a-In-Zn-O (cation ratio In:Zn = 5:1), O atom (of a hydroxyl; neighbours In at 2.23 Å (which has 6 O), In at 2.26 Å (5 O), In at 2.28 Å (5 O); H at 0.984 Å; 0.98 Å from the defect) at interstitial H (charge +1; as a hydroxyl; nearest metals In at 2.4 Å, In at 2.6 Å, Zn at 2.8 Å, In at 2.8 Å and In at 2.8 Å), broadened by 1 eV, energy scale aligned to the experimental peak of ZnO
functional: r²SCAN with half a core hole
remark: not checked against measurements; a learned potential made the glass
peak absorption cross section at the oxygen K edge (1st peak out of 3): 1.02 Mb
oxygen K-edge photoabsorption cross section at peak 2 of 3: 0.96 Mb
σ_abs at the 3rd of 3 O K-edge peaks: 1.14 Mb

amorphous InGaZnO_x (In/Ga/Zn molar ratio 1/1/4), O atom (neighbours Zn at 1.99 Å (which has 4 O), Zn at 2.07 Å (3 O), In at 2.11 Å (5 O), In at 2.22 Å (6 O); 3.22 Å from the defect) at an O vacancy (charge 0; the missing O was bonded to 4 Zn; nearest metals Zn at 1.6 Å, Zn at 1.7 Å, Zn at 1.8 Å, Zn at 1.8 Å and Ga at 3.5 Å), broadened by 1 eV, energy scale aligned to the experimental peak of ZnO
functional: LAK with a full core hole on r²SCAN geometries
remark: not checked against measurements; a learned potential made the glass
peak absorption cross section at the oxygen K edge (1st peak out of 2): 0.97 Mb
oxygen K-edge photoabsorption cross section at peak 2 of 2: 0.67 Mb

a-In-Ga-O (cation ratio In:Ga = 3:1), O atom (neighbours In at 2.14 Å (which has 4 O), In at 2.15 Å (5 O), In at 2.29 Å (5 O), In at 2.37 Å (6 O)), quenched sample no. 6, free of defects, convolved with a 1 eV broadening function, energies calibrated on the observed peak of ZnO
functional: r²SCAN with a full core hole
remark: not checked against measurements; a learned potential made the glass
peak absorption cross section at the oxygen K edge (1st peak out of 3): 1.54 Mb
oxygen K-edge photoabsorption cross section at peak 2 of 3: 0.66 Mb
σ_abs at the 3rd of 3 O K-edge peaks: 0.51 Mb

a-Ga-Zn-O (cation ratio Ga:Zn = 1:5), O atom (neighbours Ga at 1.81 Å (which has 4 O), Zn at 1.96 Å (4 O), Zn at 2.08 Å (5 O)), defect-free melt-quenched model 6, after rearrangement to a lower-energy configuration, 1 eV broadening, energies calibrated against the measured peak of ZnO
functional: LAK with a full core hole on r²SCAN geometries
remark: not checked against measurements; a learned potential made the glass
cross-section at the top of the only O K-edge NEXAFS peak: 1.05 Mb

amorphous In-Ga-Zn oxide (In:Ga:Zn = 5:1:6), O atom (neighbours Zn at 1.95 Å (which has 4 O), Zn at 2.01 Å (5 O), Zn at 2.04 Å (4 O), Zn at 2.07 Å (4 O)), defect-free, quenched sample 5, 1 eV broadening, energy scale calibrated to ZnO's measured peak
functional: r²SCAN with a full core hole
remark: not checked against measurements; a learned potential made the glass
peak absorption cross section at the oxygen K edge (1st peak out of 2): 1.19 Mb
oxygen K-edge photoabsorption cross section at peak 2 of 2: 0.31 Mb

a-In-Ga-O (cation ratio In:Ga = 2:1), O atom (neighbours In at 2.00 Å (which has 5 O), In at 2.04 Å (6 O), In at 2.19 Å (6 O)), quenched sample no. 8, free of defects, convolved with a 1 eV broadening function, energies calibrated on the observed peak of ZnO
functional: LAK with a full core hole on r²SCAN geometries
remark: not checked against measurements; a learned potential made the glass
peak absorption cross section at the oxygen K edge (1st peak out of 4): 1.11 Mb
oxygen K-edge photoabsorption cross section at peak 2 of 4: 0.73 Mb
σ_abs at the 3rd of 4 O K-edge peaks: 0.61 Mb
O K-edge absorption cross section at the 4th of 4 peaks: 0.46 Mb

InGaZnO4 in a low-density amorphous state at 4.75 g/cm³, O atom (neighbours Ga at 1.86 Å (which has 4 O), Zn at 1.92 Å (3 O), In at 2.21 Å (5 O)), quenched sample no. 8, free of defects, convolved with a 1 eV broadening function, energies calibrated on the observed peak of ZnO
functional: r²SCAN with half a core hole
remark: not checked against measurements; a learned potential made the glass
peak absorption cross section at the oxygen K edge (1st peak out of 5): 1.24 Mb
oxygen K-edge photoabsorption cross section at peak 2 of 5: 0.93 Mb
σ_abs at the 3rd of 5 O K-edge peaks: 0.67 Mb
O K-edge absorption cross section at the 4th of 5 peaks: 0.53 Mb
O K-edge absorption cross section at the 5th of 5 peaks: 0.49 Mb

amorphous InGaZnO_x (In/Ga/Zn molar ratio 2/3/1), O atom (neighbours Ga at 1.81 Å (which has 4 O), In at 2.14 Å (5 O), In at 2.17 Å (4 O); 3.38 Å from the defect) at an O vacancy (charge 0; the missing O was bonded to 3 In; nearest metals In at 1.8 Å, In at 2.0 Å, In at 2.5 Å, Zn at 3.4 Å and Ga at 3.5 Å), broadened by 1 eV, energy scale aligned to the experimental peak of ZnO
functional: LAK with a full core hole on r²SCAN geometries
remark: not checked against measurements; a learned potential made the glass
peak absorption cross section at the oxygen K edge (1st peak out of 3): 0.88 Mb
oxygen K-edge photoabsorption cross section at peak 2 of 3: 0.90 Mb
σ_abs at the 3rd of 3 O K-edge peaks: 0.50 Mb